Calculated properties

Crystal & Symmetry & Functional & Formation energy [eV/atom] \\
\hline
Au1 Cu3 Sc2 & P4mm, #99 & r2SCAN & -0.4 \\
Sc1 Te3 U1 & Cmcm, #63 & r2SCAN+rVV10 & -1.3 \\
In2 Si2 Y5 & Cmce, #64 & r2SCAN & -0.7 \\
Ag1 Cs1 F6 Pt1 & P312, #149 & r2SCAN & -1.9 \\
Mo2 Ta3 W3 & Immm, #71 & r2SCAN & -0.1 \\
Ca3In2Ga4 & P3m1 & r2SCAN & -0.6 \\
Ta3Cr8Al & P3m1 & r2SCAN & 0.1 \\
AcRhPuO6 & P312 & r2SCAN & -2.5 \\